Simulation summary

Calculations on OsRh2Ir3 (Cmmm) with DFT-r2SCAN yield a net magnetic moment μ of 0.0 μB per atom. Calculations on CaYScTiO6 (Pc) with DFT-r2SCAN yield a net magnetic moment μ of 0.0 μB per atom. Calculations on Co5Ir (R-3m) with DFT-r2SCAN yield a net magnetic moment μ of 0.0 μB per atom. With optB88-vdW, we obtain for Ta5S2 (I4/mmm) a net magnetic moment μ of 0.0 μB per atom. With r2SCAN+rVV10, we obtain for CsZnIn2As3 (P42/mmc) a net magnetic moment μ of 0.0 μB per atom. Calculations on Hf4PdCu (P4/mmm) with r2SCAN+rVV10 yield a net magnetic moment μ of 0.0 μB per atom. Calculations on CsCuSiS3 (P21/c) with r2SCAN+rVV10 yield a net magnetic moment μ of 0.0 μB per atom. With DFT-HSE06, we obtain for RbAgIn2Zr2F16 (P-1) a net magnetic moment μ of 0.0 μB per atom. With DFT-r2SCAN, we obtain for Ni3Ge2 (Cmcm) a net magnetic moment μ of 0.0 μB per atom. With DFT-r2SCAN, we obtain for Ac2PS (R-3m) a net magnetic moment μ of 0.0 μB per atom. With DFT-r2SCAN, we obtain for Ce4PdO9 (Fmmm) a net magnetic moment μ of 0.0 μB per atom. With DFT-r2SCAN, we obtain for UTi7N8 (Fm-3m) a net magnetic moment μ of 0.1 μB per atom. With r2SCAN+rVV10, we obtain for Li2BaBi4O12 (C2/m) a net magnetic moment μ of 0.0 μB per atom. Calculations on K3TeI (R3c) with r2SCAN+rVV10 yield a net magnetic moment μ of 0.0 μB per atom. Calculations on ordered La2Te1.5S1.5 (Pmc21) with r2SCAN+rVV10 yield a net magnetic moment μ of 0.0 μB per atom. Calculations on La4Au3Ge (Pmm2) with DFT-r2SCAN (remark: the magnetic order is undecided) yield a net magnetic moment μ of 0.0 μB per atom. With PBE0, we obtain for BaSc2O4 (Cmcm) a net magnetic moment μ of 0.0 μB per atom. With DFT-r2SCAN, we obtain for Zn3Be10S13 (P63) a net magnetic moment μ of 0.0 μB per atom. With DFT-r2SCAN, we obtain for KIrPtSi2 (I-4m2) a net magnetic moment μ of 0.0 μB per atom. Calculations on Zn2GaMo3O8 (P43212) with r2SCAN+U yield a net magnetic moment μ of 0.0 μB per atom. Calculations on SiSe2 (silicon(IV) selenide) (Fdd2) with r2SCAN+rVV10 yield a net magnetic moment μ of 0.0 μB per atom. With r2SCAN+rVV10, we obtain for CsAg2VS4 (Ama2) a net magnetic moment μ of 0.0 μB per atom. Calculations on Ca3Hg3Sb4 (I-43d) with DFT-r2SCAN yield a net magnetic moment μ of 0.0 μB per atom. With r2SCAN+U, we obtain for Na2FeAlO4 (Pc) a net magnetic moment μ of 0.0 μB per atom. Calculations on TiSn5O12 (P2/c) with r2SCAN+rVV10 yield a net magnetic moment μ of 0.0 μB per atom. With DFT-r2SCAN, we obtain for Cd2SnSF4 (R-3m) a net magnetic moment μ of 0.0 μB per atom. With r2SCAN+rVV10, we obtain for CaBi2S4 (R-3m) a net magnetic moment μ of 0.0 μB per atom. Calculations on AgPb2Nb3O10 (I41/amd) with DFT-r2SCAN yield a net magnetic moment μ of 0.0 μB per atom. Calculations on Sc10Ge6N (P-31m) with DFT-r2SCAN yield a net magnetic moment μ of 0.0 μB per atom. With DFT-r2SCAN, we obtain for Si19C20 (P31m) a net magnetic moment μ of 0.0 μB per atom. With r2SCAN+rVV10, we obtain for Cs2Rb2PdTe2Cl2 (Cmcm) a net magnetic moment μ of 0.0 μB per atom. Calculations on MgPt(BO3)2 (R-3) with DFT-r2SCAN yield a net magnetic moment μ of 0.0 μB per atom.